{"formula": "magnesium selenite (MgSeO3)", "sg": "#62", "case": "S_O defect, on the 8d position, fractional coordinates 0.18, 0.08, 0.36", "xc": "HSE06 hybrid DFT", "ε(4+/2+) − E_v [eV]": 0.30, "E_c − ε(4+/2+) [eV]": 5.31, "ε(2+/0) − E_v [eV]": 1.12, "E_c − ε(2+/0) [eV]": 4.49}
{"formula": "Sr9Cu2Zn4O14", "sg": "C2/m", "case": "Fe on Zn's site, site 4i at 0.39 0 0.8", "xc": "DD-RSH-CAM", "ε(+/0) − E_v [eV]": 3.53, "donor ionization energy (+/0) [eV]": 1.26}
{"formula": "zinc telluride (ZnTe)", "sg": "#216", "case": "Cl_Te–Al_Zn center", "xc": "r2SCAN meta-GGA", "remark": "the host may rearrange around Al_Zn–Cl_Te(0); Al_Zn–Cl_Te(-2) can rearrange into a lower defect; the host may rearrange around Al_Zn–Cl_Te(-2); Al_Zn–Cl_Te can rearrange into a lower defect", "ε(0/2−) − E_v [eV]": 1.78}
{"formula": "Cu2CdGeTe3S", "sg": "#8", "case": "F_Te defect, 2a site at (0.63, 0, 0.19)", "xc": "DD-RSH-CAM", "ε(+/−) − E_v [eV]": 0.76, "E_c − ε(+/−) [eV]": 0.13}